Computed values

polar orthorhombic (Pca21) HfO2 with Ca on 3.12% of the cation sites and compensating vacancies on 1.56% of the O sites, (001) film, 0% epitaxial strain, one Hf31CaO63 SQS supercell by HSE06 on r2SCAN+rVV10 geometries (remark: not checked against measurements) -> calculated band gap (counting any defect levels) 5.21 eV
neutral complex [WO2F(OH)(H2O)2] in water, S = 0 state in a distorted octahedral environment by B3LYP-D4/C-PCM with no outer waters -> O-H bond length of the most positive H 0.972 Å, zero-point energy 185.5 kJ/mol, coordination number of W 6
Ga(CH3)3 + HCOOH → Ga(HCOO)(CH3)2 + CH4 (gas-phase protonolysis) by transition-state theory with Eckart tunneling on ωB97M-V//ωB97X-D3(BJ) (remark: this method missed its lab check on rates; overstated, as the saddle lies below the reactants) -> log10 of the reaction probability per collision (100 °C, high-pressure limit) -2.4, log10 of the reaction probability per collision (200 °C, high-pressure limit) -3.0, log10 of the reaction probability per collision (300 °C, high-pressure limit) -3.3, log10 of the reaction probability per collision (400 °C, high-pressure limit) -3.6
silanol-terminated alpha-cristobalite SiO2 (101) surface, 4.9 OH nm⁻², all single silanols, etch step (*CH2)(*O)2SiF + HF(g) + H2O(g) → (*O)2SiF2 + *CH3 + H2O(g) (HF breaking the Si-C back bond, with H2O as the proton's relay; CH2 in place of one of the site's O neighbours), surface area of 1.63 nm² per cell by HSE06-D3(BJ)//r2SCAN+rVV10 (remark: not checked against measurements) -> co-adsorption energy of both molecules before reaction (negative if bound) -1.25 eV, reaction energy (from the separated reactants to the separated products) -0.36 eV, reaction energy (from the separated reactants to the separated products, at the best site found) -0.44 eV, reaction energy (from the separated reactants to the adsorbed products, before desorption) -0.89 eV, desorption energy of the gaseous product 0.53 eV
gaseous BH(NH3), name: amminehydridoboron by B2GP-PLYP-D3(BJ)//ωB97X-D3(BJ) (remark: a ground state's spin is unsure) -> electronic energy of the triplet relative to the singlet 0.19 eV
amorphous oxide with a metal composition of In:Ga:Zn = 1:1:2, O atom (bonded to 1 In and 3 Zn; 3.74 Å from the defect) at an O vacancy holding two H (charge 0; as two H on metals; the missing O was bonded to 1 In and 3 Zn; nearest metals Zn at 1.8 Å, In at 2.1 Å, Zn at 2.1 Å, Zn at 2.6 Å and Zn at 3.5 Å) by HSE06 on r2SCAN geometries (remark: such values missed their lab check; a learned potential made the glass) -> quadrupole coupling C_Q of ¹⁷O 2.80 MHz
thermal ALD of Mo3Si on Si-terminated Mo3Si(110) using MoCl4, SiHCl3 and H2 in sequence, doses: 10 Pa for 2 s then 100 Pa for 10 s then 100 Pa for 10 s, with 5 s purges by a mean-field microkinetic model on optB88-vdW//rev-vdW-DF2 (worse than guessing on published processes) (remark: this model missed its lab check; some by-products' volatility is assumed; no growth of Mo3Si; that may be false, as this functional puts deposition too far uphill; not yet steady) -> net Mo growth per cycle (100 °C) 0.025 atoms/nm², net Si growth per cycle (100 °C) 0.015 atoms/nm²
pseudomorphic osmium on a single layer of MoS2, 1 ML coverage by r2SCAN+rVV10 -> work function 5.34 eV, shortest distance from the first layer to substrate S 2.30 Å, Bader charge per atom of the first layer 0.23 e, magnitude of the top layer's Hirshfeld spin moment per atom 1.10 μB, top layer's d-band centre relative to the Fermi level -1.54 eV
first intermediate for Si-Ge bond breaking with aqueous HF2⁻ as the etching species (SiGe represented by the Si(SiH3)2(OH)-GeH3 cluster), 3 further explicit waters, etchant at 1 mol/L, associative path; at this point: adduct by ωB97M-V/SMD//B3LYP-D4 -> Si-Ge Wiberg bond order (bond to the leaving group) 0.94, intrinsic atomic orbital charge on the central Si 0.63 e, intrinsic atomic orbital charge on the leaving Ge 0.19 e, Si-F Wiberg bond order (new bond) 0.37
Cr-doped antipolar orthorhombic Pbca Hf0.5Zr0.5O2 with 6.25% Cr on the cation sites and 1.56% charge-compensating O vacancies on the O sites, cell and ions relaxed to zero stress, single Hf15Zr15Cr2O63 SQS cell by HSE06 on r2SCAN+rVV10 geometries (remark: not checked against measurements) -> calculated band gap (counting any defect levels) 4.48 eV
wz-ZnO with a cation-site Cd concentration of 33.3%, zero pressure, single Zn32Cd16O48 SQS realization, uniform (no nucleation or domain walls) switching through the layered hexagonal structure by HSE06 on r2SCAN+rVV10 geometries -> calculated band gap (at the transition state) 1.92 eV
the reaction CNH2* → NH2* + C* on Mo/N-terminated β-Mo2N(001) by harmonic transition-state theory on RPBE//rev-vdW-DF2 -> log10 of the forward rate constant in s⁻¹ (200 °C) 8.1, log10 of the forward rate constant in s⁻¹ (300 °C) 9.0, log10 of the forward rate constant in s⁻¹ (400 °C) 9.7, log10 of the backward rate constant in s⁻¹ (300 °C, per site at unit coverages) 1.4
amorphous Ga-Zn-O with Ga:Zn = 1:2, O atom (bonded to 2 Ga and 2 Zn; 3.21 Å from the defect) at an O vacancy (charge +2; the missing O was bonded to 2 Ga and 2 Zn; nearest metals Ga at 2.1 Å, Zn at 2.4 Å, Zn at 2.8 Å, Ga at 3.0 Å and Zn at 3.4 Å) by r2SCAN meta-GGA (remark: not checked against measurements; a learned potential made the glass; includes a lasting rearrangement of the glass; without the cell's charged background, about 0.2 eV higher per unit of positive charge; with the core hole its sign may differ) -> initial-state O 1s binding-energy shift (relative to its element's mean in the defect-free film) 0.91 eV, initial-state O 1s binding-energy shift (relative to the same atom without the defect) 0.04 eV
aqueous [Zn(C2H2O2S)(H2O)4], octahedral, singlet, ligand bound by 1 carboxyl O and 1 thiol S; ligand, in any protonation state: thioglycolate by ωB97M-V/SMD//B3LYP-D4 with no outer waters -> intrinsic atomic orbital charge on Zn 1.49 e, intrinsic atomic orbital charge on the thioglycolate ligand -1.69 e, mean intrinsic atomic orbital charge per water ligand 0.05 e, intrinsic atomic orbital charge on the most positive H 0.430 e
AlH3Cl adsorbed on Rh(111) by rev-vdW-DF2 -> shortest bond from adsorbate Al to surface Rh 2.45 Å, shortest bond from adsorbate H to surface Rh 1.61 Å, Al-Cl bond length within the adsorbate 2.10 Å, longest Al-H bond length within the adsorbate 2.01 Å
gaseous Ti(OtBu), name: (tert-butoxo)titanium by ωB97M-V//ωB97X-D3(BJ) -> Ti 4s share of the extra electron's orbital in the relaxed anion 78 %, share of the extra electron's orbital in the relaxed anion that lies outside the free atoms' occupied shells 17 %, root-mean-square radius of the extra electron's orbital in the relaxed anion 2.7 Å
P63mc GaN containing 1.2×10²¹ cm⁻³ of Ge_N substitutional defects (2.78% of N sites), periodic charge-neutral doping, pristine r2SCAN lattice constants, SOC not included by HSE06 on r2SCAN geometries (remark: not checked against measurements) -> calculated mean energy of the second-lowest minority-spin impurity band in the gap (above the valence band edge) 1.47 eV, calculated bottom of the second-lowest minority-spin impurity band in the gap (above the valence band edge) 1.25 eV, calculated top of the second-lowest minority-spin impurity band in the gap (above the valence band edge) 2.14 eV, filling of the second-lowest minority-spin impurity band in the gap 75 %, share on Ge of the second-lowest minority-spin impurity band in the gap 33 %, share on Ge's neighbors of the second-lowest minority-spin impurity band in the gap 29 %
Ga DB backed by three N atoms near the interface of SiO2 with the polar faces of GaN, 0.7 Å into the GaN from interface 1, the Ga face, (0001), of GaN against SiO2, total charge 0, reaction: among the atoms of Ga• + HF, a step that breaks Ga-O, Ga-F, Ga-O and O-H and forms Ga-F and H-H by HISS + transition-state theory with a kT/h prefactor (remark: one path at one site in one model; a more direct path may be much lower; an end point may not be fully relaxed; may include a change elsewhere in the stack; more than one step, with one saddle converged; not checked against measurements) -> log10 of the zero-point-corrected reverse rate per second (at 125 °C) 3.0, log10 of the zero-point-corrected reverse rate per second (at 400 °C) 7.3
CH3N* → CH2N* + H* on Al/Co-terminated CoAl(110) by rev-vdW-DF2 (remark: this method missed its lab check) -> activation barrier from the adsorbed reactant 0.37 eV
an O vacancy near the interface of amorphous HfO2 on amorphous In3GaZn2O8, 5.5 Å into the amorphous In3GaZn2O8 from interface 2, at a site bonded to 1 Ga + 1 In + 1 Zn by TASK (remark: one site in one model; a metastable level in HSE06; the glass itself may hold the carrier; a nearby site is lower; a lower state of another sort isn't counted; not converged with the cell's size; a lower structure may be missing; the same calculation in HSE06 missed its lab check) -> transition level above valence band of amorphous In3GaZn2O8 (+2/+1) 2.04 eV
amorphous oxide with a metal composition of In:Ga:Zn = 2:1:2, O atom (neighbours Zn at 1.92 Å (which has 4 O), Zn at 2.01 Å (5 O), In at 2.06 Å (4 O), Zn at 2.07 Å (5 O)), non-defective cell, melt-quench realization 1, spectrum broadened by 1 eV, photon energies calibrated using the experimental ZnO peak by LAK with a full core hole on r2SCAN geometries (remark: such values missed their lab check; a learned potential made the glass) -> onset of the O K-edge absorption (where the cross-section reaches 0.25 Mb) 531.83 eV, centroid of the O K-edge absorption (over 528 to 548 eV) 538.56 eV, peak energy of the O K-edge absorption (1st of 4 peaks) 535.6 eV, peak energy of the O K-edge absorption (2nd of 4 peaks) 537.2 eV, peak energy of the O K-edge absorption (3rd of 4 peaks) 544.0 eV, peak energy of the O K-edge absorption (4th of 4 peaks) 546.6 eV
initially bare TiN(100), after replacing 2.8 N per nm² by 3 F each, reaction N(surface) + 3/2 F2(g) → 3 F(surface) + 1/2 N2(g), surface area of 0.71 nm² per cell by r2SCAN+rVV10 (remark: not checked against measurements; a rebuilt layer, which a real surface needn't reach) -> mean reaction energy (from zero up to this coverage) -10.92 eV
single Ir atom on freestanding 1H-MoS2 monolayer with one S vacancy in the top S layer by r2SCAN+rVV10 (remark: this method missed its lab check) -> binding energy (at its deepest site, against the free atom, positive if bound) 5.43 eV, energy relative to the free atom (at the transition state for passing through) -1.16 eV, energy relative to bulk Ir (at its deepest site) 2.15 eV, energy relative to bulk Ir (at the transition state for passing through) 6.43 eV, energy relative to an adatom on the pristine sheet (at its deepest site) -2.23 eV, energy relative to an adatom on the pristine sheet (at the transition state for passing through) 2.04 eV
the gas-phase reaction CoCl → Co + Cl by PBE0-D3(BJ) -> Co-Cl distance to the leaving ligand in the reactant 2.074 Å, total Wiberg-Mayer bond order to the leaving ligand 0.76, relaxed force constant of the bond that breaks 228 N/m, Bader charge on the leaving ligand in the reactant -0.59 e, electronic dissociation energy to unrelaxed fragments 355 kJ/mol
O vacancy with 2 added H atoms near the amorphous Al2O3/amorphous InGa3Zn2O8 interface, d_int = 1.1 Å (in a-InGa3Zn2O8, from interface #1) by TASK (remark: one site in one model; shallow levels aren't counted; the passivant doesn't stay bonded at the defect; includes a wider rearrangement of the stack) -> stable charge with the Fermi level at the VBM of amorphous InGa3Zn2O8 4 e, stable charge with the Fermi level at the CBM of amorphous InGa3Zn2O8 0.00 e
wurtzite GaN co-doped with Zn (16.7% of cation sites) and Hf (16.7% of cation sites), (0001) film, 0% epitaxial strain, one Ga32Zn8Hf8N48 SQS supercell by r2SCAN+rVV10 (remark: this method missed its lab check) -> optical permittivity perpendicular to c 5.91, optical permittivity along c 6.10
gas-phase reaction Al(C2H5)I2 → AlHI2 + C2H4 by transition-state theory on CCSD(T)//PBE0-D3(BJ) with Lindemann falloff (remark: the same calculation in ωB97M-V missed its lab check on main-group rates) -> log10 of the rate constant in s⁻¹ (300 °C, in 100 Pa of N2) -1.3
amorphous In-Ga-O with In:Ga = 1:2, O atom (bonded to 1 In and 2 Ga at 1.86 to 2.09 Å), defect-free, melt-quenched sample 2 by LAK on r2SCAN geometries (remark: such values missed their lab check; a learned potential made the glass) -> quadrupole coupling C_Q of ¹⁷O 5.56 MHz
the gas-phase dissociative electron attachment e⁻ + YH → Y + H⁻ by B2GP-PLYP-D3(BJ)//ωB97X-D3(BJ) (remark: not checked against measurements; an atom's spin-orbit lowering may be too small) -> thermochemical threshold energy at 0 K 2.23 eV
dissociation of adsorbed Al(CH3CH(CH2)CH3)2(Cp) into adsorbed Al(CH3CH(CH2)CH3)2 and adsorbed Cp on Al/Ni-terminated NiAl(110) by rev-vdW-DF2 (remark: this method missed its lab check; no saddle, as the path falls straight to the products; the top lies below the separated reactants or products) -> energy of the proposed path's top above the adsorbed reactant -0.07 eV, energy of the proposed path's top relative to the gas-phase reactant -1.21 eV
As in place of one Mo atom in the top plane of the Mo(100) surface by r2SCAN+rVV10 on rescaled rev-vdW-DF2 geometries (remark: the same calculation in rev-vdW-DF2 missed its lab check on pure metals; run without spin, though it may be magnetic; metastable, as the impurity lies lower away from the site) -> substitution energy (As taken from gaseous AsH3 minus 3/2 H2, Mo returned to solid Mo) -2.83 eV, segregation energy (from the like site 4.6 Å deep, negative if this site is favored) -2.93 eV
bare (110) face of InP, reaction H2S(g) → SH* + H* (dissociative adsorption; SH goes to the In atom and H to the P atom) at two top atoms that surface each other across a trough (bare In and bare P), in-plane supercell area of 1.47 nm² by r2SCAN+rVV10 (remark: this method missed its lab check on barriers) -> activation barrier (from the adsorbed state) 0.20 eV, transition-state energy (relative to the separated reactants) -0.69 eV, reverse barrier 0.25 eV